Formula & System & Method & Remark & Result \\
\hline
Si₀.₅Ge₀.₅(100)(2×1) surface with one hydrogen atom bonded to each end of every dimer & S atom (bonded to Si and Ge of the surface) of adsorbed atomic S, coverage 0.82 per nm² & HSE06 ΔSCF on r2SCAN+rVV10 geometries & its lab check passed, but had no case like this; one random arrangement of the alloy; a bond of the surface opens & core-level S 2p3/2 binding energy (from the vacuum level of the adsorbate-free surface, calibrated to one measured line) 166.28 eV \\
cubic (zinc-blende) ZnS(110) with a 1:1 H₂S:top-layer Zn ratio, one third of the H₂S split to SH + H & surface S atom (bonded to 2 H and Zn; donating an H bond to Br, donating an H bond to S; level with the adsorbate-free surface's top heavy atom) beside reacted HBr (split into Br (on Zn) and H (on S)), coverage 0.82 per nm² & r2SCAN ΔSCF on r2SCAN+rVV10 geometries & its lab check passed, but had no case like this; the surface is metastable, as it has a lower form; other products may be lower & core-level S 2p3/2 binding energy (from the vacuum level of the adsorbate-free surface, calibrated to one measured line) 168.38 eV; core-level S 2p3/2 binding-energy shift (relative to the substrate's own line) 2.01 eV; initial-state part of the S 2p3/2 shift (relative to the substrate's own line) 1.13 eV; final-state (screening) part of the S 2p3/2 shift (relative to the substrate's own line) 0.88 eV \\
Cl-covered Si(100)-p(2×1) with all dimers doubly occupied (one Cl per dimer Si) & S atom (in Cl2S, which has no bond to the surface; bonded to 2 Cl) of reacted SOCl2 (split into Cl2S (with no bond to the surface) and O (on Si)), coverage 0.85 per nm² & PBEsol ΔSCF on r2SCAN+rVV10 geometries & its lab check passed, but had no case like this; other products may be lower; less sure, as electrons probably drifted into a level that the hole pulls down & core-level S 2p3/2 binding energy (from the vacuum level of the adsorbate-free surface, calibrated to one measured line) 170.08 eV \\
α-cristobalite SiO₂ (101) with silanol number α_OH = 4.9 nm⁻² (single silanols) & S atom (in C2H7NSSb; bonded to H and Sb) of the adsorbed product of the step O-Sb(NMe2)2* + H2S → O-Sb(NMe2)(SH)* + HNMe2 (earlier: Sb(NMe2)3 binds at O-H and loses NMe2 as HNMe2), coverage 0.61 per nm² & PBEsol ΔSCF on r2SCAN+rVV10 geometries & its lab check passed, but had no case like this; the product may have lower forms; less sure, as electrons probably drifted into a level that the hole pulls down & core-level S 2p3/2 binding energy (from the vacuum level of the adsorbate-free surface, calibrated to one measured line) 168.56 eV \\